Computed values

Sn$_2$CO$_2$ in I$\bar{4}$m2 was studied in GGA-PBEsol, where its lattice constant a equals 3.484 Å, its lattice constant c equals 11.72 Å, its density equals 6.571 g/cm³, its mean distance to the nearest neighbour equals 2.034 Å, its shortest distance from O to its first shell of neighbours equals 2.006 Å and its longest distance from O to its first shell of neighbours equals 2.006 Å.
GeSiO$_4$ in F$\bar{4}$3m (at 1.5 GPa) was studied in GGA-PBEsol, where its lattice constant a equals 7.655 Å, its density equals 2.439 g/cm³, its mean distance to the nearest neighbour equals 1.623 Å and its mean distance from the Ge site to its 4 nearest neighbours equals 1.710 Å.
Within GGA-PBEsol, La$_2$TiMoN$_4$ in P$\bar{6}$m2 is found to have a lattice constant a of 3.148 Å, a lattice constant c of 11.70 Å, a density of 7.897 g/cm³ and a mean distance to the nearest neighbour of 2.239 Å.
CuFeC$_2$O$_6$ in R$\bar{3}$ (-1.5% biaxial strain in the (0001) plane) was studied in GGA-PBE, where its lattice constant a equals 4.644 Å, its lattice constant c equals 15.58 Å, its density equals 4.099 g/cm³, its mean distance to the nearest neighbour equals 1.461 Å, its shortest distance from Fe to its first shell of neighbours equals 2.076 Å and its longest distance from Fe to its first shell of neighbours equals 2.076 Å.
4H-Cu in P63/mmc (+0.5% uniaxial strain along [11-20]) was studied in DFT-LDA, where its lattice constant a equals 2.487 Å, its lattice constant c equals 8.115 Å, its density equals 9.673 g/cm³, its mean distance to the nearest neighbour equals 2.486 Å, its shortest distance from Cu to its first shell of neighbours equals 2.486 Å and its longest distance from Cu to its first shell of neighbours equals 2.501 Å. In experiments on unstrained Cu (cubic, Fm-3m), the density is 8.92 g/cm³ (293 K).
Pb$_8$S$_3$Se$_5$ in Pm was studied in r²SCAN, where its lattice constant a equals 4.329 Å, its lattice constant b equals 8.619 Å, its lattice constant c equals 12.23 Å, its density equals 7.818 g/cm³, its mean distance to the nearest neighbour equals 2.984 Å and its β of the conventional cell equals 90.03 °.
Within GGA-PBE, CaFe$_2$S$_4$ in I4$_1$/amd (at 3 GPa) is found to have a lattice constant a of 6.510 Å, a lattice constant c of 11.47 Å, a density of 3.827 g/cm³, a mean distance to the nearest neighbour of 2.356 Å, a shortest distance from S to its first shell of neighbours of 2.316 Å and a longest distance from S to its first shell of neighbours of 2.331 Å.
Within GGA-PBE, NiAgAl$_3$ in P3m1 (+3.6% biaxial strain in the (0001) plane) is found to have a lattice constant a of 4.376 Å, a lattice constant c of 15.23 Å, a density of 4.882 g/cm³, a mean distance to the nearest neighbour of 2.473 Å, a shortest distance from Al to its first shell of neighbours of 2.349 Å and a longest distance from Al to its first shell of neighbours of 3.015 Å.
Al$_5$NP$_4$ in Imm2 (-0.8% uniaxial strain along [010]) was studied in GGA-PBE, where its lattice constant a equals 3.728 Å, its lattice constant b equals 18.71 Å, its lattice constant c equals 5.243 Å, its density equals 2.477 g/cm³, its mean distance to the nearest neighbour equals 2.196 Å and its shortest distance from N to its first shell of neighbours equals 1.930 Å.
Ni$_2$Ge in P6$_3$/mmc (at 3 GPa) was studied in r²SCAN, where its lattice constant a equals 3.963 Å, its lattice constant c equals 5.004 Å, its density equals 9.271 g/cm³, its mean distance to the nearest neighbour equals 2.359 Å, its shortest distance from Ni to its first shell of neighbours equals 2.288 Å and its longest distance from Ni to its first shell of neighbours equals 2.608 Å. Measurements on Ni2Ge (B8_1, P63/mmc) at ambient pressure find a = 3.934, c = 5.056 Å.
Ta$_2$W$_2$Se$_5$Te$_3$ in P3m1 (+1.5% biaxial strain in the (0001) plane) was studied in rev-vdW-DF2, where its lattice constant a equals 3.513 Å, its lattice constant c equals 26.52 Å, its density equals 8.831 g/cm³, its mean distance to the nearest neighbour equals 2.638 Å, its shortest distance from Se to its first shell of neighbours equals 2.579 Å and its longest distance from Se to its first shell of neighbours equals 2.621 Å.
Cd$_6$SSe$_4$Te in P3m1 was studied in GGA-PBE, where its lattice constant a equals 4.399 Å, its lattice constant c equals 21.58 Å, its density equals 5.280 g/cm³ and its mean distance to the nearest neighbour equals 2.670 Å.
SiGe in Pmma (+1% biaxial strain in the (001) plane) was studied in GGA-PBE, where its lattice constant a equals 3.996 Å, its lattice constant b equals 4.002 Å, its lattice constant c equals 5.558 Å, its density equals 3.764 g/cm³, its mean distance to the nearest neighbour equals 2.415 Å and its shortest distance from Si to its first shell of neighbours equals 2.396 Å.
Within GGA-PBE, Fe$_3$RhCo$_2$ in Pmma is found to have a lattice constant a of 5.805 Å, a lattice constant b of 2.895 Å, a lattice constant c of 8.726 Å, a density of 8.794 g/cm³, a mean distance to the nearest neighbour of 2.485 Å and a shortest distance from Co to its first shell of neighbours of 2.448 Å.
face-centered cubic Ni (spins ferromagnetic) was studied in GGA-PBEsol, where its lattice constant a equals 3.463 Å, its density equals 9.387 g/cm³ and its mean distance to the nearest neighbour equals 2.449 Å. Experiment gives Ni (Fm-3m) a = 3.52 Å and a density of 8.9 g/cm³ (fibre).
Within rVV10, ZrPdS$_4$ in P2/m (+1.2% biaxial strain in the (100) plane) is found to have a lattice constant a of 5.597 Å, a lattice constant b of 3.714 Å, a lattice constant c of 6.117 Å, a density of 4.257 g/cm³, a mean distance to the nearest neighbour of 2.499 Å and a shortest distance from Pd to its first shell of neighbours of 2.471 Å.
ScAlO$_3$ in R32 was studied in GGA-PBEsol, where its lattice constant a equals 5.068 Å, its lattice constant c equals 13.57 Å, its density equals 3.959 g/cm³, its mean distance to the nearest neighbour equals 1.956 Å, its shortest distance from O to its first shell of neighbours equals 1.911 Å and its longest distance from O to its first shell of neighbours equals 2.012 Å. Measurements on ScAlO3 (perovskite, Pnma) find a density of 4.28 g/cm³.
Within GGA-PBE, a sheet of BiSbTe3 is found to have a lattice constant a of 4.374 Å, a mean distance to the nearest neighbour of 3.081 Å and a height between the outermost atoms of 7.487 Å.
Within GGA-PBEsol, Sr$_2$NbTiO$_6$ in P4/mmm (at 16 GPa) is found to have a lattice constant a of 3.865 Å, a lattice constant c of 7.723 Å, a density of 5.932 g/cm³, a mean distance to the nearest neighbour of 2.069 Å, a shortest distance from O to its first shell of neighbours of 1.908 Å and a longest distance from O to its first shell of neighbours of 1.954 Å.
Within GGA-PBEsol, WMoO6 in P21 is found to have a lattice constant a of 3.900 Å, a lattice constant b of 7.601 Å, a lattice constant c of 7.427 Å, a density of 5.668 g/cm³, a mean distance to the nearest neighbour of 1.786 Å and a β of the conventional cell of 90.02 °.
Within GGA-PBEsol, In$_3$AlO$_6$ in R3 (-1.6% biaxial strain in the (0001) plane) is found to have a lattice constant a of 5.252 Å, a lattice constant c of 14.28 Å, a density of 6.826 g/cm³, a mean distance to the nearest neighbour of 1.982 Å, a shortest distance from In to its first shell of neighbours of 2.091 Å and a longest distance from In to its first shell of neighbours of 2.269 Å.
10H-SiC in P3m1 (-1.2% uniaxial strain along [0001]) was studied in GGA-PBEsol, where its lattice constant a equals 3.088 Å, its lattice constant c equals 24.93 Å, its density equals 3.235 g/cm³, its mean distance to the nearest neighbour equals 1.879 Å, its shortest distance from C to its first shell of neighbours equals 1.876 Å and its longest distance from C to its first shell of neighbours equals 1.887 Å. Experiment gives unstrained SiC (10H, P3m1) a = 3.08, c = 25.18 Å. Experiment gives unstrained SiC (phase not stated) a density of 3.2 g/cm³ (fibre).
Within PBE+D3(BJ), ZnSiO3 in R3m is found to have a lattice constant a of 2.917 Å, a lattice constant c of 21.50 Å, a density of 4.447 g/cm³ and a mean distance to the nearest neighbour of 1.856 Å. In the lab, ZnSiO3 (ilmenite, R-3) shows a density of 5.253 g/cm³ (X-ray density, powder X-ray diffraction).
Within GGA-PBEsol, Bi$_4$SeS in Pc is found to have a lattice constant a of 7.267 Å, a lattice constant b of 11.81 Å, a lattice constant c of 4.110 Å, a density of 9.285 g/cm³, a mean distance to the nearest neighbour of 2.812 Å and a β of the conventional cell of 106.3 °.